Calculated properties

compound; system; theory; remark; segregation energy E_seg (zero: solute substituting in bulk HfO₂, negative: bound) [eV]
Zr on the Hf sublattice at the (011) twin boundary of monoclinic HfO₂; substituting on the most open Hf site, charge 0, one solute atom per 1.13 nm²; r2SCAN meta-GGA; not checked against measurements; -0.06